First-principles data

| crystal | symmetry | case | theory | remark | result |
|---|---|---|---|---|---|
| CsK₂I₂Br | Cmmm, No. 65 | - | DFT-PBEsol | - | one-third of the trace of the high-frequency dielectric tensor 2.798; directionally averaged long-wavelength refractive index 1.673 |
| Nb₄AuSiC₂ | P6̄m2, No. 187 | - | r2SCAN+SOC | - | N(E) within ~0.4 eV of EF 0.462 states/eV per atom |
| Mg₁₄CrGa | P6̄m2, No. 187 | neutral vacancy on the magnesium sublattice (next to 2 Ga and 10 Mg), 32-atom simulation cell | PBEsol+DMFT | - | maximum PM-phase persistent d-shell moment 4.088 μB; maximum equal-time d-shell moment 4.177 μB |
| Sr₂CeO₄ | Pbam, No. 55 | (010) surface, d_slab = 15.4 Å | DFT-HSE06 | - | surface energy σ 0.87 J/m² |
| Hf2AgCu | P4mm | Zn substituting for Ag, 1 in 8 | DFT-r2SCAN | - | N(E) within ~0.4 eV of EF 0.480 states/eV per atom |
| Cu₃Ge | I4/mmm, No. 139 | (100) surface, d_slab = 7.3 Å | r2SCAN+SOC | doubtful: it includes the strain energy of another functional's geometry | surface energy σ 1.31 J/m² |
| NbVNi₆ | P6̄m2, No. 187 | - | mBEEF | - | cell volume per atom 11.4 Å³ per atom |
| GaAl₃P₂As₂ | P3m1, No. 156 | - | DFT-HSE06 | - | lattice parameter along the a axis 3.935 angstrom; c-axis length 12.94 angstrom; crystal density 3.469 g/cm³; average nearest-neighbor distance 2.401 angstrom; shortest interatomic contact 2.378 angstrom |
| Zr₂RuZn₃ | R3̄m, No. 166 | - | DFT-r2SCAN | - | lattice parameter along the a axis 5.126 angstrom; c-axis length 12.87 angstrom |
| SrCa5S6 | C2/m | (010) surface, 18.1 Å film | rev-vdW-DF2 | - | valence band maximum below the vacuum level 4.70 eV |
| CsPd₂F₅ | C2/c, No. 15 | neutral vacancy on the fluorine sublattice (site 2 of 2), 32 atoms per supercell, pure elements as reference | rev-vdW-DF2 | doubtful: it includes the strain energy of another functional's geometry | formation energy E_f 2.57 eV |
| B5P2AsBi2 | P1 | - | DFT-r2SCAN | - | harmonic average of the effective mass of holes over crystal directions 0.326 m0; G_VRH 113.9 GPa; Young's modulus (Voigt–Reuss–Hill average) 261.4 GPa; polycrystalline Poisson's ratio ν (Hill average) 0.148; longitudinal wave velocity of the polycrystalline aggregate 6.411 km/s; transverse sound velocity vt of the polycrystalline aggregate 4.121 km/s |
| MgZn₃Se₄ | P4̄3m, No. 215 | neutral vacancy on the zinc sublattice, 32 atoms per supercell, pure elements as reference | r2SCAN+rVV10 | - | formation energy E_f 3.96 eV |
| TaCo₃ | I4/mmm, No. 139 | - | DFT-r2SCAN | - | net magnetic moment μ 0.74 μB per atom |
| Zr3FeN | Cmcm | Co substituting for Fe, 1 in 6 | GAM | doubtful | maximum atom-resolved spin moment 1.681 μB |
| Nb₃CN₂ | P6̄2m, No. 189 | - | DFT-r2SCAN | - | heat of formation -1.04 eV per atom |
| ScGe₂ | Cmcm, No. 63 | (001) surface, d_slab = 3.8 Å | HISS | doubtful: it includes the strain energy of another functional's geometry | surface energy σ 0.95 J/m² |
| Co4Pd | P-3m1 | (10-11) surface, 8.8 Å film | DFT-PBEsol | - | vacuum work function 4.79 eV |
| Zr₄AuAs | P4/mcc, No. 124 | niobium-on-zirconium substitution, substitution level 1/16 | GAM | - | N(E) within ~0.4 eV of EF 0.823 states/eV per atom |
| ZrAuAl₂ | Cmcm, No. 63 | (100) surface, d_slab = 10.2 Å | DFT-HSE06 | - | calculated band gap Eg 0.00 eV |
| HfZr₂Ga₂ | P4/mbm, No. 127 | tin-on-gallium substitution, substitution level 1/12 | DFT-r2SCAN | - | ΔE_sub 0.19 eV |
| RbNaZnS₂ | C2/c, No. 15 | (001) surface, d_slab = 10.6 Å | DFT (LDA) | doubtful: it includes the strain energy of another functional's geometry | surface energy σ 0.42 J/m² |
| IrNiO₄ | I4₁md, No. 109 | - | DFT-r2SCAN | doubtful | cell volume per atom 9.9 Å³ per atom |
| Pt₄Ag₅ | I4/mmm, No. 139 | neutral silver-on-platinum antisite, 27-site supercell, μ_Ag at the Ag-rich limit | r2SCAN+SOC | doubtful: it includes the strain energy of another functional's geometry | formation energy E_f -0.14 eV |